Computed values

Task: estimate the MS2 result for Na3SeH (Pm-3m).
Answer: atomic volume 18.1 Å³ per atom

Task: estimate the HSE06 hybrid DFT result for AgCuIn4Ni6 (I4/mmm).
Answer: atomic volume 14.3 Å³ per atom